Computed values

formula  space group  system  theory  result
BaIrF6 (barium hexafluoroiridate(IV))  R-3, no. 148  -  r²SCAN  bulk modulus 43 GPa
MgI2 (magnesium diiodide)  P42/mnm, no. 136  -  MPB, on r²SCAN with the gap of HSE06  least pitch of two waveguides at 450 nm 679 nm
Li3AlP2  Cmce  -  r²SCAN  volume 16.3 Å³/atom
Lu3SiSe2  Immm, no. 71  pair: Se Si  a learned potential, in random cells that it relaxed and DFT didn't  ordering energy by a learned potential, in cells that it relaxed and DFT didn't 30 meV per atom